Crystal & Space group & Case & Theory & E_vac − E_F [eV] \\
\hline
AgPd8Zn2 & Immm & (010)-oriented surface, 10.3 Å film & LDA & 5.27 \\
Al5MgSc4 & P4/mmm & (101)-oriented surface, 12.5 Å film & HSE06 & 3.65 \\
AlCuPdZn & F-43m & (110)-oriented surface, 10.6 Å film & PBEsol & 4.84 \\
CaGa2Pt2 & - & (100) slab, about 8 Å thick (on the ordered crystal's own axes), with Ba for the outermost Ca & vdW-DF3-opt2 & 3.64 \\
Fe2LaNP & Cmcm & (100)-oriented surface, 7.5 Å film & r²SCAN+rVV10 & 3.62 \\
Mo8NbW3 & Cmmm & (010)-oriented surface, 14.1 Å film & vdW-DF & 3.68 \\
Cu2Ni & P-3m1 & (10-10)-oriented surface, 10.8 Å film & r²SCAN+rVV10 & 4.79 \\
AgW7 & Cmmm & (010)-oriented surface, 4.4 Å film & PBEsol & 4.64 \\